DFT results

r2SCAN with HSE06's shift predicts that a-B0.66P0.19Al0.15O1.69 (remark: a learned potential made the glass) has a computed Eg (Tauc) of 7.59 eV and a refractive index n at λ = 633 nm of 1.488.
r2SCAN with HSE06's shift predicts that a-Si0.59Al0.41OxNy (N/(N+O) = 0.51) (remark: a learned potential made the glass) has a computed Eg (Tauc) of 5.16 eV and a refractive index n at λ = 633 nm of 1.808.
r2SCAN with HSE06's shift predicts that a-Al0.69Ti0.24Hf0.07O1.655 (remark: a learned potential made the glass) has a computed Eg (Tauc) of 4.33 eV and a refractive index n at λ = 633 nm of 1.909.
r2SCAN with HSE06's shift gives a-As34Ge35Se31 (remark: a learned potential made the glass; this method failed a lab check: Tauc gap, between like materials) a computed Eg (Tauc) of 0.859 eV.